Calculated properties

Compound	System	Method	Remark	Result
surface reaction CH₃CH(CH₃)NC(CH₃)N_ads → CH₃C(CH₃)NC(CH₃)N_ads + H_ads on CoSi(100), Co/Si termination	-	r2SCAN+rVV10//rev-vdW-DF2	not checked against measurements; the energy of spin polarization is rev-vdW-DF2's; the slab's lower magnetic state isn't used	reaction energy (each species adsorbed separately) 0.54 eV
reaction Mo((CH3)3CN)2Cl2* + SiH3* → Mo((CH3)3CN)2Cl* + SiH3Cl* on Mo(110)	-	r2SCAN+rVV10//rev-vdW-DF2	this method puts whole depositions too far uphill	reaction energy (each species adsorbed separately) 0.85 eV
reaction Ru(acac)* + H* → Ru* + Hacac* on Ru(10-11)	Hacac: acetylacetone (enol), acac: acetylacetonate	RPBE//rev-vdW-DF2	this method puts whole depositions too far uphill; close to its periodic image, so may depend on the cell's size	reaction energy (each species adsorbed separately) 0.64 eV
reaction Ti(N(CH3)2)Cp(NH)* → Ti(N(CH3)2)(Cp)* + NH* on N/Ti-terminated TiN(100)	-	rev-vdW-DF2	this method puts whole depositions too far uphill	reaction energy (each species adsorbed separately) 2.01 eV
the reaction CNC(CH3)NCHO* → CNC(CH3)NCO* + H* on Ir(111)	-	optB88-vdW//rev-vdW-DF2	not checked against measurements	reaction energy (each species adsorbed separately) -0.19 eV
Al(CH₂CHCH₂)(CH₃)* dissociation into Al(CH₃)* and CH₂CHCH₂* on the Al/Ni-terminated NiAl(110) surface	-	RPBE//rev-vdW-DF2	this method puts whole depositions too far uphill	reaction energy (each species adsorbed separately) 0.08 eV
clean strained Si(001)-(2×1), ε∥ = −1.5%	reaction Al (second layer) + Si (top layer) → Al (top layer) + Si (second layer) (direct exchange between the top two layers; the two bonded atoms swap places directly, with no adatom or vacancy to help), 2.29 nm² cell	r2SCAN+rVV10	not checked against measurements; the reference surface relaxed to a lower form	reaction energy -0.41 eV; reaction energy (to the product, at the best site found) -0.57 eV
amorphous Hf2Si2O5N2	reaction Si-O + HF → Si-F + H-O of one molecule with one Si-O bond, mean over 3 typical bonds	PBE0-D3(BJ) on r2SCAN+rVV10 geometries	the same calculation in r2SCAN+rVV10 missed its lab check on reaction energies; a learned potential made the glass; the search is unsure in glasses with a metal; many such bonds gave no path; at some sites the attacked bond doesn't fully break	reaction energy (from the free gas and the empty glass, negative if favourable) -0.06 eV
CHCO(a) → CHC(a) + O(a) on the Co(0001) facet	-	rev-vdW-DF2	not checked against measurements	reaction energy (each species adsorbed separately) -0.42 eV
amorphous Si3N4 with 4.3 NH2 and 4.3 NH per nm², carrying the product of Mo(cht)(CO)3 → Mo(cht)(CO)2* + CO	reaction Mo(cht)(CO)2* + H2 → Mo(cht)(CO)2(H2) (which leaves the surface), 1.16 nm² cell	rev-vdW-DF2//r2SCAN+rVV10	not checked against measurements; its edge-sharing tetrahedra may be unusually reactive; one patch of a glass that a learned potential made; the slab has a lower form	reaction energy (from the separated reactants to the adsorbed products) 0.52 eV; reaction energy (from the separated reactants to the separated products) 1.08 eV; desorption energy of the gaseous product 0.56 eV
the reaction SiIN(C(CH3)(NCH(CH3)2))(CH(CH3)2)* → iPr-amd* + SiI* on Si-terminated CoSi2(111)	iPr-amd: N,N'-diisopropylacetamidinate	rev-vdW-DF2	not checked against measurements	reaction energy (each species adsorbed separately) 0.06 eV
reaction SiOH* → OH* + Si* on Si-terminated hexagonal MoSi2(10-11)	-	optB88-vdW//rev-vdW-DF2	not checked against measurements	reaction energy (each species adsorbed separately) -0.16 eV